We ran HSE06 on 4H-zinc monosulfide and found that its theoretical E_g^dir is 3.440 eV. In the lab, ZnS (P63mc) shows a band gap of 3.85 eV (4H).
When B2 RuNb (Pm-3m, No. 221) is calculated with PBE, the electronic DOS in a window of about ±0.2 eV centered on the Fermi energy is 1.594 states/eV per atom and the average band velocity magnitude at E_F is 3.079 10⁵ m/s.
We ran PBE on magnesium mercury zinc sulfide (MgHg3Zn2S6) (P3m1, No. 156) and found that its a is 4.061 Å, its unit-cell edge length c is 20.09 Å, its theoretical density is 5.492 g cm⁻³, its average distance from each atom to its closest neighbor is 2.451 Å, its min. Zn–1NN distance is 2.346 Å and its distance from zinc to the furthest atom in its first coordination sphere is 2.446 Å.
We ran PBEsol on scandium aluminum nitride (Sc3Al2N5) (I4/mmm, No. 139) and found that its volume per atom is 10.2 Å3/atom.